DFT results

crystal	space group	functional	result
NiV₃	Pm3̄n	r2SCAN	heat of formation -0.2 eV atom⁻¹
Zn₉Cu₂Th	I4₁/amd	r2SCAN	ρ 8.74 g cm⁻³; E_hull (compound itself excluded from the hull) -25 meV atom⁻¹; cohesive energy per atom 2.51 eV atom⁻¹; density of states at the Fermi energy 0.19 per eV per atom
LiVP	P4/nmm	r2SCAN	theoretical band-gap energy 0.0 eV
NbAl₃₅N₃₆	P3m1	r2SCAN	bulk modulus 208 GPa